PET-OMAD-S (machine-learned potential) gives TaCu2Al (#123) (remark: without LO-TO splitting) an ω_max(Γ) of 287 1/cm.
DFT (PBEsol) predicts that CuBC4N4 (#215) (remark: without LO-TO splitting) has an ω_max(Γ) of 2266 1/cm.
r2SCAN meta-GGA gives CaTi2Ir2 (#139) (remark: without LO-TO splitting) an ω_max(Γ) of 299 1/cm.
r2SCAN meta-GGA gives GaAl3N3P (Cm) (remark: without LO-TO splitting) an ω_max(Γ) of 662 1/cm.